First-principles data

compound  method  remark  n-type barrier height [eV]  p-type barrier height [eV]  measured
orthorhombic copper diselenide (010)/orthorhombic Ba2ZnAs2(110) contact  r2SCAN+rVV10 with HSE06 band edges  this method failed a lab check: a barrier's change between two metals on one substrate  1.01  0.106  -
tetragonal diplatinum silicide (101)/rhombohedral aluminum fluoride (01-12) contact  r2SCAN+rVV10 with HSE06 band edges  this method failed a lab check: a barrier's change between two metals on one substrate  2.34  8.41  -
hexagonal titanium(10-11)/monoclinic lanthanum oxyorthosilicate (010) contact, coincidence cell 2  r2SCAN+rVV10 with HSE06 band edges  this method failed a lab check: a barrier's change between two metals on one substrate  1.36  4.88  -
P4/nmm HfSiS(001) on Fd-3m Ge(100)  r2SCAN+rVV10 with HSE06 band edges  this method failed a lab check: a barrier's change between two metals on one substrate  0.619  0.0520  -
P63/mmc Mg(0001) on Pnnm FeAs2(010)  r2SCAN+rVV10 with HSE06 band edges  this method failed a lab check: a barrier's change between two metals on one substrate  0.401  0.922  -
orthorhombic zirconium disilicide (010)/cubic indium oxide (100) contact  r2SCAN+rVV10 with HSE06 band edges  this method failed a lab check: a barrier's change between two metals on one substrate  -0.584  3.19  -
monolayer TiS3 on Pt(100)  r2SCAN+rVV10 with HSE06 band edges  the sheet didn't stay whole; this method failed a lab check: a barrier's change between two contacts, against spectra  0.128  0.988  -
molybdenum(111)/ML tungsten diselenide contact  r2SCAN+rVV10 with HSE06 band edges  this method failed a lab check: a barrier's change between two contacts, against spectra  0.709  1.04  -
cubic yttrium hexaboride (110)/tetragonal lead titanate (100) contact  r2SCAN+rVV10 with HSE06 band edges  this method failed a lab check: a barrier's change between two metals on one substrate  0.331  2.53  -
cubic titanium nitride (100)/rhombohedral silver thioarsenite (11-20) contact  r2SCAN+rVV10 with HSE06 band edges  this method failed a lab check: a barrier's change between two metals on one substrate  0.327  1.45  -
monolayer α-In2Se3 (tetrahedral In down) on TiS2  r2SCAN+rVV10 with HSE06 band edges  this method failed a lab check: a barrier's change between two contacts, against spectra  1.32  0.221  -
hexagonal niobium nitride (10-10)/rhombohedral LaCuO2(01-12) contact, coincidence cell 2  r2SCAN+rVV10 with HSE06 band edges  this method failed a lab check: a barrier's change between two metals on one substrate  2.91  0.908  -
cubic gold(110)/cubic cadmium sulfide (110) contact  r2SCAN+rVV10 with HSE06 band edges  this method failed a lab check: a barrier's change between two metals on one substrate  0.628  1.48  Au on CdS: Schottky barrier for electrons = 0.8 eV (typical value)
hexagonal zirconium monotelluride (11-20)/monoclinic arsenic trisulfide (010) contact  r2SCAN+rVV10 with HSE06 band edges  this method failed a lab check: a barrier's change between two metals on one substrate  1.43  1.27  -
SiGe(100)–cobalt monosilicide interface  r2SCAN with HSE06 band edges  -  0.811  0.223  -
cubic silver(111)/tetragonal digallium pentatelluride (121) contact, coincidence cell 2  r2SCAN+rVV10 with HSE06 band edges  this method failed a lab check: a barrier's change between two metals on one substrate  0.729  0.766  -